Calculated properties

HSE03+SOC predicts that a (001)-oriented surface of orthorhombic bismuth indium selenide (BiInSe3) (space group #62) (13.5 Å thick film) has a calculated smallest direct gap of 1.545 eV.
r2SCAN predicts that tetragonal Sc-Zr-Zn compound Sc2ZrZn (space group #123) has a formation energy of -0.21 eV/atom.
PBEsol gives W3Mo (space group Fm-3m) (remark: doubtful) a density of states within about 0.4 eV of the Fermi level of 0.565 states/eV per atom.
PET-OMAD-S (machine-learned potential) predicts that monoclinic GaAl3N2P2 (space group #8) has an elastic Debye temperature of 559.4 K.
HSE06 gives neutral v_Mo in hexagonal vanadium molybdenum niobium selenide (VMo2NbSe8) (space group #187) (36-atom supercell, referenced to the pure elements) (remark: doubtful: it includes the strain energy of another functional's geometry) a formation energy of 5.41 eV.
optB88-vdW gives a (110)-oriented orthorhombic Sr-Mg-Bi compound Sr2MgBi2 surface (space group #36) (4.7 Å thick film) (remark: doubtful: it includes the strain energy of another functional's geometry) a surface energy of 0.74 J/m2.
rVV10 gives In substituting for Zr in Zr3TiSe8 (space group R-3m) (1 in 6) a substitution energy of 3.55 eV.
r2SCAN gives neutral V_Rh (6-fold site) in monoclinic barium rhodium boride (Ba3Rh7B2) (space group #12) (36-atom supercell, referenced to the pure elements) a formation energy of 1.27 eV.
HSEsol gives the (110) surface of CoSn4 (space group Ccce) (10.9 Å film) a calculated band gap of 0.00 eV.
rMS-RPBEl gives Mo_Ti in hexagonal titanium niobium germanide (Ti2Nb3Ge3) (space group #193) (1/8 substitution) (remark: doubtful: the cells may differ in a second way, such as a distortion that only some of them made, so their differences needn't come from the stated change) a density of states within about 0.4 eV of the Fermi level of 0.815 states/eV per atom.
r2SCAN predicts that a (10-10)-oriented hexagonal Mg-Zr-Al compound MgZrAl surface (space group #189) (13.6 Å thick film) has a surface energy of 1.60 J/m2.
HSE06 predicts that the (110) surface of HfPd2In (space group P4/mmm) (9.5 Å film) has a calculated band gap of 0.00 eV. As measured, bulk HfPd2In (Heusler, Fm-3m) has a band gap of 0 eV (a metal, no gap).
r2SCAN predicts that neutral V_Ge in orthorhombic Ag3GeS4 (space group #31) (32-atom supercell) has a mean outward shift of the defect site's first shell of neighbours of -0.665 Å and a largest shift of a host atom of 2.195 Å.
PET-OMat-S (machine-learned potential) predicts that tetragonal Nb-Sn compound NbSn2 (space group #140) has a bulk modulus of 87 GPa.
r2SCAN predicts that Au substituting for Pt (site 4 of 4) in Pt9CuSn2 (space group P4/mmm) (1 in 18) has a density of states within about 0.4 eV of the Fermi level of 0.679 states/eV per atom.
r2SCAN gives a (100)-oriented D023 MgAg3 surface (10.2 Å thick film) a work function of 4.02 eV.
PET-OMat-S+D3(BJ) (machine-learned potential) predicts that neutral V_Tl in rhombohedral cesium thallium oxide (CsTlO2) (space group #166) (28-atom supercell, referenced to the pure elements) has a formation energy of 5.65 eV.
rev-vdW-DF2 predicts that a (11-20)-oriented surface of rhombohedral tantalum molybdenum nitride (TaMoN) (space group #160) (4.4 Å thick film) has a work function of 3.90 eV.
r²SCAN+SOC gives neutral Pb_Na in rhombohedral sodium iridium lead oxide (NaIrPb2O6) (space group #146) (40-atom supercell, referenced to the pure elements) (remark: doubtful: it includes the strain energy of another functional's geometry) a formation energy of 1.72 eV.
WC gives a (100)-oriented surface of tetragonal zirconium cobalt germanide (ZrCoGe) (space group #129) (9.5 Å thick film) (remark: doubtful: it includes the strain energy of another functional's geometry) a surface energy of 2.31 J/m2.
vdW-DF3-opt1 gives a (0001)-oriented hexagonal Mn surface (space group #194) (5.9 Å thick film) a work function of 5.32 eV. In the lab, Mn (I-43m) shows a work function of 4.1 eV (photoelectric).
r²SCAN+SOC predicts that tetragonal Sr-Ir-In compound SrIr2In2 (space group #139) has a density of states within about 0.4 eV of the Fermi level of 0.508 states/eV per atom.
r²SCAN+D3(BJ)-ATM predicts that neutral Ge_i in monoclinic ordered Sn0.5Ge0.1Si0.4 (space group #8) (30-atom supercell, referenced to the pure elements) has a formation energy of 3.34 eV.
LDA gives Ca3Mg6Sb2PAs3 (space group P31m) (remark: doubtful: it includes the strain energy of another functional's geometry) a formation energy of -0.90 eV/atom.
PET-OMat-S (machine-learned potential) gives monoclinic V-W-Cr compound V3WCr (space group #12) a formation energy of -0.04 eV/atom.
r²SCAN+SOC predicts that the (001) surface of BaAs2P (space group C2/m) (4.5 Å film) (remark: doubtful: it includes the strain energy of another functional's geometry) has a surface energy of 0.44 J/m2.
WC gives Au2GaTe3 (space group Cc) a density of states within about 0.4 eV of the Fermi level of 0.394 states/eV per atom.
r2SCAN predicts that monoclinic HfVS2Se2 (space group #6) has a net magnetic moment of 0.18 μB/atom.
HSE06 predicts that monoclinic francium rubidium copper telluride (FrRbCu2Te2) (space group #8) has a calculated band gap of 1.22 eV.
optPBE-vdW gives a (010)-oriented surface of monoclinic indium gallium aluminum antimonide (InGa2Al2Sb5) (space group #8) (6.6 Å thick film) (remark: doubtful: it includes the strain energy of another functional's geometry) a surface energy of 0.58 J/m2.
r2SCAN gives Ge substituting for Al (site 2 of 2) in AgCu15Al4 (space group P4/mmm) (25% Ge) (remark: doubtful: the k-mesh, or the interpolation on it, may be too coarse) a lattice constant a of 3.682 Å and a lattice constant c of 18.15 Å.
HSE12s predicts that a (100)-oriented orthorhombic Zr-Pd-Sn compound ZrPdSn surface (space group #62) (13.0 Å thick film) has a density of states within about 0.2 eV of the Fermi level of 0.384 states/eV per atom.